At the r²SCAN+rVV10 level, the etch step NF3(g) → F (on 1 Ir) + NF2 (on 1 Ir) (NF3 breaking its N-F bond) on uncovered Ir(111) surface (1.02 nm² cell) shows a transition-state Bader charge of the reacting Ir atom of 0.01 e, a transition-state Bader charge of the reacting N atom of 0.59 e and a transition-state Bader charge of the reacting F atom of -0.37 e.